Calculated properties

The etch step (*Ge)2(*GeF)GeF + H2O(g) → (*Ge)2GeF(OH) + *GeHF (H2O breaking the Ge-Ge dimer bond) on (2×1) Ge(100) with one fluorine atom chemisorbed on each atom of the surface dimers (1.28 nm² surface cell) was studied in r²SCAN+rVV10, where its zero-point correction to the activation barrier (from the adsorbed state) equals -0.15 eV, its zero-point correction to the transition-state energy (relative to the separated reactants) equals -0.07 eV, its zero-point correction to the adsorption energy before reaction equals 0.08 eV and its zero-point correction to the reaction energy (from the separated reactants to the product) equals -0.01 eV.

Within r²SCAN + T-matrix and Boltzmann transport, the Hᵢ defect in cubic zinc selenide (+1 charge state, excluding phonon scattering by free carriers) (remark: this method missed its lab check on dopants that give free carriers; the defect's scattering is probably a little low; rough, as an atom is too loosely held to be harmonic) is found to have a threshold defect concentration (lowering the lattice thermal conductivity at 300 K by 10%) of 1.1e+19 cm⁻³ and a threshold defect concentration (lowering the lattice thermal conductivity at 300 K by 50%) of 1.7e+20 cm⁻³.

Within harmonic transition-state theory on RPBE//rev-vdW-DF2, the reaction SiH3Cl* → SiH2Cl* + H* on Si-terminated tetragonal WSi2(112) precovered with 8.0 Cl per nm² (1.24 nm² cell) (remark: the surface itself rearranges; the layer has a lower arrangement that the search missed; the layer rearranges into a higher form than its reference, and a lower one may exist; may include a further rebuilding of the surface; the reactant is unbound in this method, so this means little) is found to have a log10 of the forward rate constant in s⁻¹ (200 °C) of -7.3, a log10 of the forward rate constant in s⁻¹ (300 °C) of -4.0 and a log10 of the forward rate constant in s⁻¹ (400 °C) of -1.6.

An O atom (neighbours Ga at 1.85 Å (which has 4 O), Zn at 2.04 Å (3 O), In at 2.18 Å (5 O), Zn at 2.43 Å (5 O); 3.59 Å from the defect) at an O vacancy with one H 3.5 Å away (charge -1; as H on metal; the missing O was bonded to 2 In and 1 Zn; the metals nearest to the vacant site are In at 1.6 Å, Zn at 1.7 Å, Zn at 1.8 Å, In at 3.6 Å and Zn at 4.0 Å) in amorphous In-Ga-Zn oxide (In:Ga:Zn = 2:1:2) was studied in HSE06 on r²SCAN geometries (remark: such values missed their lab check; a learned potential made the glass; metals trap two of the electrons, and in HSE06 such forms are almost never as stable as charge +1), where its quadrupole coupling C_Q of ¹⁷O equals 3.92 MHz and its field-gradient asymmetry η equals 0.82.

The band of the symmetric Ru-C stretch of CH bonded to two C and Ru (one mode per cell) at the reacting site after the step RuCp2 → C10H9Ru* + H* (RuCp2 dissociates at a C-H bond of a ring) on Ru(0001) with 0.25 ML of O in hcp hollows, (2×2) (cell area 1.0 nm²) was studied in DFT (PBEsol) (remark: such values missed their lab check in r2SCAN+rVV10; the product may have lower forms), where its harmonic wavenumber equals 350 cm-1.

Within PBE0-D3(BJ) on a saddle from the learned potential OrbMol-v2, the gas-phase protolysis Ir(cod)Cp + HCl → Ir(cod)Cl + CpH (cod: 1,5-cyclooctadiene) (remark: not checked against measurements; DFT didn't confirm this saddle) is found to have a transition-state electronic energy relative to the separated reactants (singlet path) of 74.5 kJ/mol.

Within r²SCAN molecular dynamics, the N primary knock-on atom (PKA) in disilicon dinitride oxide (sinoite structure, c < b < a, PKA bonded to 3 Si, 200-atom supercell, 0 K, recoil along [-0.36 -1 0.1], 69° from the direction to a bonded neighbor, impact parameter 0.2 Å with the O atom 4.1 Å ahead, single trajectory, PKA energy 17.2 eV) is found to have a closest O-Si approach in the cell of 1.57 Å and a closest Si-Si approach in the cell of 2.67 Å.

Within r²SCAN+rVV10, monoclinic (P21/c) Hf0.25Zr0.75O2 with Y on 6.25% of the cation sites and compensating vacancies on 1.56% of the O sites (stress-free, one quasi-random Zr23Hf7Y2O63 cell) is found to have a mean Bader charge of Y of 2.24 e, a mean Bader charge of Zr of 2.68 e, a mean Bader charge of Hf of 2.72 e and a mean Bader charge of O of -1.35 e.

Within PBEsol on HSE06 geometries, a Se_{Si}-Te_{Si} pair in diamond cubic silicon [Fd-3m] (charge +1, spin 1/2, about C3v symmetry, nucleus: Si with 4 Si at 2.36 Å, 5.81 Å from the atom with the most spin, mean of 6 alike) (remark: probably depends on the cell's size; sensitive to the k-mesh; the isotropic part lacks core polarization) is found to have an isotropic ²⁹Si hyperfine coupling a of -15.8 MHz and an axial ²⁹Si hyperfine coupling b (A∥ = a + 2b) of -0.32 MHz.

The recoil ejection of MoCl5 from the surface of single-layer MoS₂ loaded with 8.6 nm⁻² of added Cl (1.40 nm² cell, 0 K, initial velocity along the outward normal given to the whole MoCl₅ unit, which is anchored by 1 Mo-S bond and whose Mo sits 1.66 Å below the top atom) was studied in RPBE on r²SCAN geometries (remark: not checked against measurements), where its frozen-atom removal energy (to take neutral MoCl5 far away with every atom frozen) equals 0.70 eV.

strontium-doped ZrO₂, antipolar orthorhombic phase (Pbca), 6.25% of cation sites doped, 3.12% of oxygen sites vacant as compensation (εxx = εyy = +2% referred to the polar phase's (111) plane, this phase's own lowest-energy orientation, one SQS realization, Zr₃₀Sr₂O₆₂) was studied in r²SCAN+rVV10, where its mean Bader charge of Sr equals 1.61 e, its mean Bader charge of Zr equals 2.68 e and its mean Bader charge of O equals -1.35 e.

A V_{Al}-Hᵢ pair in cubic aluminum arsenide (0 charge state, C_3v configuration) was studied in PBEsol at r²SCAN's lattice (remark: the ground state's spin is unsure), where its bond length H-As (at the defect, 64-site cell, one k-point) equals 1.538 Å.